Crystal  Space group  System  Theory  Result
ZnVO3F  Pca21  (100) surface  band alignment in G0W0 (on r²SCAN's bands)  G0W0 ionization potential 9.21 eV; one-shot GW electron affinity at the most stable facet 5.56 eV
tetragonal BaF$_{6}$Pb$_{2}$  I4/mmm, No. 139  -  r²SCAN+U  K$_{0}$ 71 GPa
Al5Mo7N14  C2221  (110) surface  DFT-r2SCAN  surface formation energy 2.70 J/m2
orthorhombic strontium pyrotantalate (Sr$_{2}$Ta$_{2}$O$_{7}$)  Cmc2$_{1}$, No. 36  -  r²SCAN+rVV10, with faces that a learned potential relaxed and DFT didn't  energy of formation of a 5 nm nanocrystal based on surface slabs optimised with an ML potential instead of DFT -3.251 eV per atom